DFT results

Crystal; Symmetry; Theory; Result
CoSn2; I4/mcm, No. 140; r2SCAN; "electrons per atom (filled shells, Co 3d) 8.0; band centre from the Fermi level (filled shells, Co 3d) -1.72 eV; electrons per atom (filled shells, Sn 5s) 1.5; band centre from the Fermi level (filled shells, Sn 5s) -7.44 eV; electrons per atom (filled shells, Sn 5p) 2.6; band centre from the Fermi level (filled shells, Sn 5p) -4.06 eV"
Al3CuPt2Zr3; P-62m, No. 189; r2SCAN; "electrons per atom (filled shells, Al 3p) 2.5; band centre from the Fermi level (filled shells, Al 3p) -3.28 eV"
Au2Bi4Rh; C2/m, No. 12; r²SCAN+rVV10; "electrons per atom (filled shells, Rh 4d) 8.5; band centre from the Fermi level (filled shells, Rh 4d) -2.44 eV; electrons per atom (filled shells, Au 5d) 9.7; band centre from the Fermi level (filled shells, Au 5d) -4.62 eV; electrons per atom (filled shells, Bi 6s) 1.9; band centre from the Fermi level (filled shells, Bi 6s) -11.02 eV"
CGaTaTi; P63mc, No. 186; r2SCAN; "electrons per atom (filled shells, Ti 3d) 2.8; band centre from the Fermi level (filled shells, Ti 3d) -2.66 eV; electrons per atom (filled shells, Ta 5d) 3.9; band centre from the Fermi level (filled shells, Ta 5d) -3.34 eV; electrons per atom (filled shells, Ga 4s) 1.2; band centre from the Fermi level (filled shells, Ga 4s) -6.37 eV"